scandium replacing one host atom in the outermost plane of the ruthenium (10-10) surface was studied in RPBE on rescaled rev-vdW-DF2 geometries (remark: the same calculation in rev-vdW-DF2 missed its lab check on pure metals), where its substitution energy (Sc taken from solid Sc, Ru returned to solid Ru) equals -1.75 eV and its segregation energy (from the like site 4.6 Å deep, negative if this site is favored) equals -1.52 eV.